DFT results

Calculations on gaseous SiCl3(OMe) (name: trichloro(methoxy)silane) with r²SCAN-D4//ωB97X-D3(BJ) (remark: not checked against measurements) yield a vertical ionisation energy (VIE) of 10.65 eV, an ionization energy (adiabatic) of 10.24 eV, an adiabatic electron affinity of 0.51 eV and an E(neutral) − E(anion) at the anion's equilibrium geometry of 2.59 eV.
With PBE0-D3(BJ)//ωB97X-D3(BJ), we obtain for gaseous ZnMe(hmds) (name: (bis(trimethylsilyl)amido)(methyl)zinc) (remark: not checked against measurements) a vertical ionisation energy (VIE) of 8.10 eV and an ionization energy (adiabatic) of 7.72 eV.
Calculations on gaseous HfCl(OH)3 (name: chlorotrihydroxohafnium) with B2GP-PLYP-D3(BJ)//ωB97X-D3(BJ) (remark: not checked against measurements) yield a vertical ionisation energy (VIE) of 11.13 eV and an ionization energy (adiabatic) of 10.65 eV.
Calculations on gaseous BF3(OH2) (name: aquatrifluoroboron) with r²SCAN-D4//ωB97X-D3(BJ) (remark: not checked against measurements) yield a vertical ionisation energy (VIE) of 13.06 eV, an adiabatic IP (cation fragments into a weakly bound complex) of 11.97 eV and an AEA to a weakly bound anionic complex of fragments of 0.14 eV.
Calculations on gaseous Zr(NH2)3 (name: triamidozirconium) with B2GP-PLYP-D3(BJ)//ωB97X-D3(BJ) (remark: not checked against measurements) yield a vertical ionisation energy (VIE) of 5.77 eV, an ionization energy (adiabatic) of 5.74 eV, an adiabatic electron affinity of 0.20 eV and an E(neutral) − E(anion) at the anion's equilibrium geometry of 0.37 eV.
With PBE0-D3(BJ)//ωB97X-D3(BJ), we obtain for gaseous Zr(OEt)4 (name: tetraethoxozirconium) (remark: not checked against measurements) a vertical ionisation energy (VIE) of 8.81 eV and an ionization energy (adiabatic) of 8.53 eV.
With r²SCAN-D4//ωB97X-D3(BJ), we obtain for gaseous MoF4 (name: molybdenum tetrafluoride) (remark: not checked against measurements) a vertical ionisation energy (VIE) of 9.62 eV, an ionization energy (adiabatic) of 9.19 eV, a vertical electron affinity EA_v of 0.16 eV, an adiabatic electron affinity of 2.22 eV and an E(neutral) − E(anion) at the anion's equilibrium geometry of 3.37 eV.
Calculations on gaseous SiMe3(iBu) (name: isobutyltrimethylsilane) with r²SCAN-D4//ωB97X-D3(BJ) (remark: not checked against measurements) yield a vertical ionisation energy (VIE) of 9.28 eV and an ionization energy (adiabatic) of 8.43 eV.
Calculations on gaseous PhCHO (name: benzaldehyde) with B2GP-PLYP-D3(BJ)//ωB97X-D3(BJ) yield a vertical ionisation energy (VIE) of 9.71 eV, an ionization energy (adiabatic) of 9.46 eV and an adiabatic electron affinity of 0.27 eV.
Calculations on gaseous PdH2 (name: palladium dihydride) with r²SCAN-D4//ωB97X-D3(BJ) (remark: not checked against measurements; a species has a lower, rearranged form) yield a vertical ionisation energy (VIE) of 9.22 eV, an adiabatic IP (cation undergoes rearrangement) of 7.16 eV, a vertical electron affinity EA_v of 2.15 eV and an adiabatic electron affinity of 2.08 eV.
Calculations on gaseous SiMe2(NEt2) (name: (diethylamido)dimethylsilicon) with ωB97M-V//ωB97X-D3(BJ) (remark: not checked against measurements) yield a vertical ionisation energy (VIE) of 6.22 eV, an ionization energy (adiabatic) of 5.19 eV, a vertical electron affinity EA_v of 0.17 eV, an adiabatic electron affinity of 0.94 eV and an E(neutral) − E(anion) at the anion's equilibrium geometry of 1.67 eV.
Calculations on gaseous TiMeCl2 (name: dichloro(methyl)titanium) with ωB97M-V//ωB97X-D3(BJ) (remark: not checked against measurements) yield a vertical ionisation energy (VIE) of 8.79 eV, an ionization energy (adiabatic) of 8.41 eV, a vertical electron affinity EA_v of 1.17 eV, an adiabatic electron affinity of 1.61 eV and an E(neutral) − E(anion) at the anion's equilibrium geometry of 2.01 eV.
With B2GP-PLYP-D3(BJ)//ωB97X-D3(BJ), we obtain for gaseous CH2FI (name: fluoroiodomethane) a vertical ionisation energy (VIE) of 9.76 eV and an ionization energy (adiabatic) of 9.65 eV.
Calculations on gaseous SbH2Br (name: bromodihydridoantimony) with r²SCAN-D4//ωB97X-D3(BJ) (remark: not checked against measurements) yield a vertical ionisation energy (VIE) of 9.51 eV, an adiabatic IP (cation undergoes rearrangement) of 9.13 eV, a vertical electron affinity EA_v of 0.33 eV, an adiabatic electron affinity of 1.22 eV and an E(neutral) − E(anion) at the anion's equilibrium geometry of 2.05 eV.
Calculations on gaseous InMe2(OiPr) (name: isopropoxodimethylindium) with r²SCAN-D4//ωB97X-D3(BJ) (remark: not checked against measurements) yield a vertical ionisation energy (VIE) of 8.55 eV, an ionization energy (adiabatic) of 7.88 eV, an adiabatic electron affinity of 0.66 eV and an E(neutral) − E(anion) at the anion's equilibrium geometry of 1.43 eV.
Calculations on gaseous B(O)Me (name: methyloxoboron) with B2GP-PLYP-D3(BJ)//ωB97X-D3(BJ) (remark: not checked against measurements) yield a vertical ionisation energy (VIE) of 12.65 eV and an ionization energy (adiabatic) of 12.13 eV.
With r²SCAN-D4//ωB97X-D3(BJ), we obtain for gaseous InHF (name: fluorohydridoindium) (remark: not checked against measurements) a vertical ionisation energy (VIE) of 8.85 eV, an ionization energy (adiabatic) of 7.80 eV, a vertical electron affinity EA_v of 1.50 eV, an adiabatic electron affinity of 1.87 eV and an E(neutral) − E(anion) at the anion's equilibrium geometry of 2.06 eV.
With PBE0-D3(BJ)//ωB97X-D3(BJ), we obtain for gaseous ZrCl(OMe)2 (name: chlorodimethoxozirconium) (remark: not checked against measurements) a vertical ionisation energy (VIE) of 6.70 eV, an ionization energy (adiabatic) of 6.46 eV, a vertical electron affinity EA_v of 0.40 eV, an adiabatic electron affinity of 0.47 eV and an E(neutral) − E(anion) at the anion's equilibrium geometry of 0.48 eV.
With B2GP-PLYP-D3(BJ)//ωB97X-D3(BJ), we obtain for gaseous GeH2Ph (name: dihydrido(phenyl)germanium) (remark: not checked against measurements) a vertical ionisation energy (VIE) of 7.41 eV, an ionization energy (adiabatic) of 6.68 eV, a vertical electron affinity EA_v of 1.12 eV, an adiabatic electron affinity of 1.69 eV and an E(neutral) − E(anion) at the anion's equilibrium geometry of 2.20 eV.
With CCSD(T)//ωB97X-D3(BJ), we obtain for gaseous SnF3Br (name: bromotrifluorotin) (remark: not checked against measurements) a vertical ionisation energy (VIE) of 12.31 eV, an ionization energy (adiabatic) of 11.66 eV, a vertical electron affinity EA_v of 1.37 eV, an adiabatic electron affinity of 2.46 eV and an E(neutral) − E(anion) at the anion's equilibrium geometry of 3.80 eV.
Calculations on gaseous SnCl(OMe) (name: chloro(methoxo)tin) with CCSD(T)//ωB97X-D3(BJ) (remark: not checked against measurements) yield a vertical ionisation energy (VIE) of 10.12 eV, an ionization energy (adiabatic) of 9.49 eV, a vertical electron affinity EA_v of 0.79 eV, an adiabatic electron affinity of 1.07 eV and an E(neutral) − E(anion) at the anion's equilibrium geometry of 1.38 eV.
With PBE0-D3(BJ)//ωB97X-D3(BJ), we obtain for gaseous SiCl(NMe2)3 (name: chlorotris(dimethylamino)silane) (remark: not checked against measurements) a vertical ionisation energy (VIE) of 7.88 eV and an ionization energy (adiabatic) of 7.32 eV.
With ωB97M-V//ωB97X-D3(BJ), we obtain for gaseous Ga(iPr) (name: isopropylgallium) a vertical ionisation energy (VIE) of 7.36 eV.
Calculations on gaseous SO2F2 (name: sulfuryl fluoride) with B2GP-PLYP-D3(BJ)//ωB97X-D3(BJ) (remark: not checked against measurements) yield a vertical ionisation energy (VIE) of 13.59 eV, an ionization energy (adiabatic) of 12.99 eV and an E(neutral) − E(anion) at the anion's equilibrium geometry of 4.18 eV.
Calculations on gaseous ZnMe(NCO) (name: (isocyanato)(methyl)zinc) with B2GP-PLYP-D3(BJ)//ωB97X-D3(BJ) (remark: not checked against measurements) yield a vertical ionisation energy (VIE) of 10.57 eV, an ionization energy (adiabatic) of 10.33 eV, an adiabatic electron affinity of 0.22 eV and an E(neutral) − E(anion) at the anion's equilibrium geometry of 1.30 eV.
With CCSD(T)//ωB97X-D3(BJ), we obtain for gaseous SiH2(nBu) (name: butyldihydridosilicon) (remark: not checked against measurements) a vertical ionisation energy (VIE) of 7.89 eV, an ionization energy (adiabatic) of 6.68 eV, a vertical electron affinity EA_v of 0.63 eV and an E(neutral) − E(anion) at the anion's equilibrium geometry of 1.73 eV.
Calculations on gaseous WO2(NH2) (name: amidodioxotungsten) with ωB97M-V//ωB97X-D3(BJ) (remark: not checked against measurements) yield a vertical ionisation energy (VIE) of 9.32 eV, an ionization energy (adiabatic) of 8.76 eV, a vertical electron affinity EA_v of 1.75 eV, an adiabatic electron affinity of 1.89 eV and an E(neutral) − E(anion) at the anion's equilibrium geometry of 1.99 eV.
With PBE0-D3(BJ)//ωB97X-D3(BJ), we obtain for gaseous Fe(C4H6)(CO)2 (name: (butadiene)dicarbonyliron) (remark: not checked against measurements; a ground state's spin is unsure) a vertical ionisation energy (VIE) of 7.52 eV, an ionization energy (adiabatic) of 6.82 eV, a vertical electron affinity EA_v of 1.14 eV and an adiabatic electron affinity of 1.63 eV.
With ωB97M-V//ωB97X-D3(BJ), we obtain for gaseous SiHFCl (name: chlorofluorosilyl radical) (remark: not checked against measurements) a vertical ionisation energy (VIE) of 9.11 eV, a vertical electron affinity EA_v of 1.32 eV and an E(neutral) − E(anion) at the anion's equilibrium geometry of 2.79 eV.
Calculations on gaseous HfCl2Br (name: bromodichlorohafnium) with PBE0-D3(BJ)//ωB97X-D3(BJ) (remark: not checked against measurements) yield a vertical ionisation energy (VIE) of 7.97 eV, an ionization energy (adiabatic) of 7.68 eV, a vertical electron affinity EA_v of 1.20 eV, an adiabatic electron affinity of 1.21 eV and an E(neutral) − E(anion) at the anion's equilibrium geometry of 1.33 eV.
With r²SCAN-D4//ωB97X-D3(BJ), we obtain for gaseous Y(tBu)Cl2 (name: (tert-butyl)dichloroyttrium) (remark: not checked against measurements) a vertical ionisation energy (VIE) of 7.78 eV, an ionization energy (adiabatic) of 7.02 eV, a vertical electron affinity EA_v of 0.83 eV, an adiabatic electron affinity of 1.20 eV and an E(neutral) − E(anion) at the anion's equilibrium geometry of 1.29 eV.
With ωB97M-V//ωB97X-D3(BJ), we obtain for gaseous SiH2FI (name: fluoroiodosilane) a vertical ionisation energy (VIE) of 10.03 eV and an ionization energy (adiabatic) of 9.68 eV.